## AlCd3ScO6 in R3m, No. 160, cell parameters taken from ScZn3AlO6
r²SCAN results
calculated band-gap energy: 1.47 eV

## Al2Ga2BP5 in R3m, No. 160, biaxial ε_∥ = +1%, (10-10) plane
HSE results
calculated band-gap energy: 1.57 eV

## Ag2CuAsTe4 in I-4
PBEsol+D3(BJ) results
calculated band-gap energy: 0.00 eV

## Na2HgBr2I2 in P1, on the lattice of Ag2HgBr2I2
HSE03+SOC results
calculated band-gap energy: 2.82 eV

## body-centered tetragonal ZnO
B1WC results
calculated band-gap energy: 2.19 eV
experiment: ZnO (P63mc): band gap 3.2 eV (bulk)

## PbZnTi2 in P4/mmm, No. 123, cell parameters taken from Ti2ZnGa
HSE results
calculated band-gap energy: 0.00 eV

## ZnS in P3m1, No. 156
RS-DDH results
calculated band-gap energy: 3.52 eV
experiment: ZnS (phase not stated): band gap 3.7 eV (0 K)

## NbTbSi in P4/nmm, No. 129
PBEsol+DMFT results
remark: 4f levels left out
calculated band-gap energy: 0.00 eV

## Ga4ZnCdO8 in R3m, No. 160, cell parameters taken from CdZnIn4O8
GGA-PBEsol results
calculated band-gap energy: 0.16 eV

## MgLi2Br4 in Cmmm, No. 65, under +1.5% shear between [100] and [001]
r²SCAN results
calculated band-gap energy: 5.41 eV

## Ga2Ni2MgLa in P-3m1, No. 164
AM05 results
calculated band-gap energy: 0.00 eV

## CdZn2BeTe4 in P-42m, No. 111
HSE results
calculated band-gap energy: 2.28 eV

## Ga3InAsSb3 in Cm, No. 8, at 6 GPa
GGA-PBEsol results
calculated band-gap energy: 0.00 eV

## AlMn2LaMg in I-4m2, No. 119
HSE results
remark: doubtful: it relaxed to a cell whose proportions differ from the given one's by over 8%
calculated band-gap energy: 0.00 eV

## Ba3B2Sn3O12 in P-62m, on the lattice of Ba3B2Ti3O12
HSE results
calculated band-gap energy: 5.25 eV

## AlSiTe3 in C2/m, No. 12, biaxial ε_∥ = +1.5%, (001) plane
LDA results
calculated band-gap energy: 0.94 eV